Simulation summary

r2SCAN+rVV10 gives the reaction [C8H20NSi]* + HfCl4 → Cl* + [C8H20NSi]HfCl3* at a full inhibitor layer of (tert-butyl)(dimethylamino)dimethylsilane (bound by SiMe2(tBu)(NMe2) → SiC8H20N* + ½ H2; 2.0 per nm²) on bare W(110) surface (surface cell area 1.48 nm²) (remark: an unconfirmed saddle) a q_Bader of the reacting W atom at the transition state of 0.23 e, a q_Bader of the reacting N atom at the transition state of -1.47 e, a q_Bader of the reacting Hf atom at the transition state of 2.35 e and a q_Bader of the reacting Cl atom at the transition state of -0.70 e.